Ga on the Ge site in tetragonal Cs3GeF7 (P4/mbm) (1 in 4) was studied in r2SCAN meta-GGA, where its total magnetic moment per cell equals 1 μB and its maximum atom-resolved spin moment equals 0.214 μB.
Within mBEEF, S on the O site (2-fold site) in rhombohedral Fe2BaB2O7 (R32) (1 in 28) (remark: not the ground state) is found to have a total magnetic moment per cell of 40 μB and a maximum atom-resolved spin moment of 4.112 μB.
Within DFT (PBEsol), K on the Ca site in titanite-type CaGe2O5 (C2/c) (1 in 4) is found to have a total magnetic moment per cell of 1 μB and a maximum atom-resolved spin moment of 0.331 μB.
Vanadium on the S site in monoclinic PdSO4 (C2/c) (1 in 8) was studied in DFT (PBEsol), where its total magnetic moment per cell equals 0.964 μB and its maximum atom-resolved spin moment equals 0.105 μB.
Neutral vanadium on the Te site in orthorhombic VCu3Se2Te2 (Cmm2) (32-atom cell) was studied in DFT (PBEsol), where its total magnetic moment per cell equals 5 μB and its maximum atom-resolved spin moment equals 2.875 μB.
Within DFT (PBEsol), Au on the Mg site (4-fold site) in ordered inverse spinel TiMg2O4 (1 in 8) (remark: doubtful: the moment doesn't fit the electron count, so bands are partly filled on this k-mesh) is found to have a total magnetic moment per cell of 0.874 μB and a maximum atom-resolved spin moment of 0.365 μB.
Br on the Se site (next to 1 Mo and 2 Re) in a sheet of ReMoTaSe6 (1 in 18) was studied in DFT (PBEsol), where its total magnetic moment per cell equals 1 μB and its maximum atom-resolved spin moment equals 0.309 μB.
N on the O site in orthorhombic RbCs2OCl (Cmcm) (1 in 6) was studied in r2SCAN meta-GGA, where its total magnetic moment per cell equals 1 μB.
A neutral F vacancy in isokite (MgCaPO4F) (32-atom cell) was studied in rVV10, where its total magnetic moment per cell equals 1 μB and its maximum atom-resolved spin moment equals 0.061 μB.
A neutral Na vacancy in orthorhombic NaK2I3 (Immm) (30-atom cell) was studied in TM (remark: doubtful), where its total magnetic moment per cell equals 0.498 μB and its maximum atom-resolved spin moment equals 0.050 μB.
A neutral Ni-on-As antisite in NiBiAsO5 (P-1) (32-atom cell) was studied in TM, where its total magnetic moment per cell equals 9 μB and its maximum atom-resolved spin moment equals 1.620 μB.
La substituting for Sr in SrSiO3 (Pm-3m) (1 in 8) was studied in DFT-LDA (remark: doubtful), where its total magnetic moment per cell equals 0.000 μB and its maximum atom-resolved spin moment equals 0.000 μB.